Q: What does rev-vdW-DF2 give for *C₂H₅ decomposition to *CH₃ + *CH₂ over the Ni/Si-terminated (010) facet of NiSi (lattice constants b < a < c) (remark: this method missed its lab check)?
A: The activation barrier from the adsorbed reactant is 2.13 eV.